First-principles data

crystal; space group; case; method; DOS within ~0.2 eV of EF [states/eV per atom]
CuLu2N3; Immm; on the lattice of La2CuN3; BEEF-vdW; 0.540